Formula  Case  Functional  Remark  Initial-state Ga 1s binding-energy shift (relative to its element's mean in the defect-free film) [eV]  Initial-state Ga 1s binding-energy shift (relative to the same atom without the defect) [eV]
amorphous InGaZnO4  Ga atom (bonded to 4 O; 2.67 Å from the defect) at interstitial H (charge -1; as a hydroxyl; nearest metals Zn at 2.3 Å, Ga at 2.4 Å, Zn at 2.6 Å, Ga at 2.7 Å and Zn at 2.7 Å)  r2SCAN meta-GGA  not checked against measurements; a learned potential made the glass; the structure isn't a minimum in HSE06; it may ionize in a larger cell; metals trap two of the electrons, and in HSE06 such forms are almost never as stable as charge +1; includes a lasting rearrangement of the glass; without the cell's charged background, about 0.2 eV higher per unit of positive charge; with the core hole its sign may differ  -0.12  0.09